Simulation summary

HSE06 gives a neutral Rb-on-K antisite in RbK2Bi (Fm-3m) (32-atom cell, from the pure elements) (remark: doubtful: it includes the strain energy of another functional's geometry) a formation energy of 0.13 eV.

r2SCAN+D3(BJ)-ATM+SOC predicts that a neutral missing hafnium atom (14-fold site) in Hf<sub>6</sub>PtIn<sub>2</sub> (P-62m) (relative to the pure elements, supercell of 27 atoms) (remark: doubtful: it includes the strain energy of another functional's geometry) has a formation energy of 3.06 eV.